{"compound": "Ge-O scission by HF (aqueous, Ge cluster model GeH2(GeH3)-OH)", "system": "3 additional explicit water molecules, 1 M etchant, associative mechanism", "method": "r²SCAN-D4/SMD//B3LYP-D4", "remark": "this method missed its lab check", "Gibbs energy of the product complex relative to the separated reactants (25 °C) [kJ/mol]": 15.9}
{"compound": "OH⁻ etching of the B–N bond of B(NH2)2–NHB(NH2)2 in water, a cluster representation of boron nitride", "system": "3 additional explicit water molecules, 1 M etchant, associative mechanism", "method": "LC-ωPBE-D3(BJ)/SMD//B3LYP-D4", "remark": "this method missed its lab check", "Gibbs energy of the product complex relative to the separated reactants (25 °C) [kJ/mol]": 3.7}
{"compound": "the aqueous cleavage of the Si-O bond of Si(OSiH3)3-OH (a cluster model of SiO2) by F⁻", "system": "3 further explicit waters, etchant at 1 mol/L, associative path", "method": "ωB97M-V/C-PCM//B3LYP-D4", "remark": "this method missed its lab check", "Gibbs energy of the product complex relative to the separated reactants (25 °C) [kJ/mol]": 84.0}
{"compound": "cleavage of the Sn–O bond between Sn(OH)3 and OIn(OH)2(H2O) by OH⁻ in aqueous solution (cluster model, In/Ga/Zn/Sn oxide such as IGZO or ITO)", "system": "3 more waters included explicitly, 1 mol dm⁻³ etchant, proceeds by hydrolysis", "method": "PBE0-D3(BJ)/SMD//B3LYP-D4", "remark": "this method missed its lab check; includes the metal's uptake of water; the metal may hold too few waters; forms with a further bridge, which can be much lower, were left out", "Gibbs energy of the product complex relative to the separated reactants (25 °C) [kJ/mol]": -82.6}